Computed values

formula & case & theory & remark & result \\
\hline
gaseous SiF2(OSiMe3)⁻ & singlet, anion of: difluoro(trimethylsiloxo)silicon & ωB97X-D3(BJ) & - & ZPE 3.289 eV \\
gaseous MoF4(NH2)⁺ & singlet, cation of: amidotetrafluoromolybdenum & ωB97X-D3(BJ) & - & ZPE 1.001 eV; harmonic wavenumber of the lowest-frequency vibration 117 cm⁻¹; highest normal-mode frequency (harmonic) 3613 cm⁻¹ \\
gaseous SnHI2 & name: hydridodiiodotin & ωB97X-D3(BJ) & - & ZPE 0.206 eV \\
gaseous HfF2 & name: hafnium difluoride & ωB97X-D3(BJ) & - & ZPE 0.087 eV \\
gaseous Al(NMe2)3⁺ & doublet, cation of: tris(dimethylamido)aluminium & ωB97X-D3(BJ) & - & ZPE 6.750 eV \\
gaseous Ir(CO)3(NO) & name: tricarbonyl(nitrosyl)iridium & ωB97X-D3(BJ) & - & ZPE 0.887 eV \\
gaseous SnMeCl2⁻ & singlet, anion of: dichloro(methyl)tin & ωB97X-D3(BJ) & - & ZPE 1.010 eV; harmonic wavenumber of the lowest-frequency vibration 97 cm⁻¹; highest normal-mode frequency (harmonic) 3148 cm⁻¹ \\
gaseous In(iPr-fmd)2⁺ & singlet, cation of: bis(N,N'-diisopropylformamidinato)indium & ωB97X-D3(BJ) & - & ZPE 11.872 eV \\
gaseous Mo(NtBu)2(NMe2)2⁺ & doublet, cation of: bis(tert-butylimido)bis(dimethylamido)molybdenum & ωB97X-D3(BJ) & - & ZPE 11.406 eV \\
gaseous MoCl3(NEtMe)⁻ & quartet, anion of: trichloro(ethylmethylamido)molybdenum & ωB97X-D3(BJ) & - & ZPE 3.104 eV \\
gaseous Y(NH2)2⁻ & singlet, anion of: diamidoyttrium & ωB97X-D3(BJ) & - & ZPE 1.255 eV; harmonic wavenumber of the lowest-frequency vibration 85 cm⁻¹; highest normal-mode frequency (harmonic) 3608 cm⁻¹ \\
gaseous WSF3⁺ & singlet, cation of: trifluorosulfidotungsten & ωB97X-D3(BJ) & - & ZPE 0.253 eV; harmonic wavenumber of the lowest-frequency vibration 180 cm⁻¹; highest normal-mode frequency (harmonic) 791 cm⁻¹ \\
gaseous Rh(acac)(C2H4)⁺ & doublet, cation of: (acetylacetonato)(ethylene)rhodium & ωB97X-D3(BJ) & - & ZPE 4.596 eV \\
gaseous InMeF & name: fluoro(methyl)indium & ωB97X-D3(BJ) & - & ZPE 0.990 eV; harmonic wavenumber of the lowest-frequency vibration 67 cm⁻¹; highest normal-mode frequency (harmonic) 3201 cm⁻¹ \\
gaseous CF3CF=CH2 & name: 2,3,3,3-tetrafluoropropene & ωB97X-D3(BJ) & - & ZPE 1.360 eV \\
gaseous BBr3⁺ & doublet, cation of: boron tribromide & ωB97X-D3(BJ) & - & ZPE 0.158 eV \\
gaseous Li(dmae)⁺ & doublet, cation of: (2-dimethylaminoethoxo)lithium & ωB97X-D3(BJ) & - & ZPE 3.928 eV \\
gaseous IrH2⁻ & singlet, anion of: iridium dihydride & ωB97X-D3(BJ) & a ground state's spin is unsure & ZPE 0.323 eV \\
gaseous TiCl(OMe)2⁺ & singlet, cation of: chlorodimethoxotitanium & ωB97X-D3(BJ) & - & ZPE 2.344 eV \\
gaseous GaMe2Br⁻ & doublet, anion of: bromodimethylgallium & ωB97X-D3(BJ) & - & ZPE 1.937 eV \\
gaseous GaMe(NCO) & name: (isocyanato)(methyl)gallium & ωB97X-D3(BJ) & - & ZPE 1.323 eV; harmonic wavenumber of the lowest-frequency vibration 56 cm⁻¹; highest normal-mode frequency (harmonic) 3189 cm⁻¹ \\
gaseous WCl5(OH)⁻ & doublet, anion of: pentachloro(hydroxo)tungsten & ωB97X-D3(BJ) & - & ZPE 0.536 eV; harmonic wavenumber of the lowest-frequency vibration 86 cm⁻¹; highest normal-mode frequency (harmonic) 3875 cm⁻¹ \\
gaseous W(NtBu)2(NMe2)2⁺ & doublet, cation of: bis(tert-butylimido)bis(dimethylamido)tungsten (BTBMW) & ωB97X-D3(BJ) & - & ZPE 11.413 eV \\
gaseous Zr(MeCp)2⁻ & quartet, anion of: bis(methylcyclopentadienyl)zirconium & ωB97X-D3(BJ) & - & ZPE 6.045 eV \\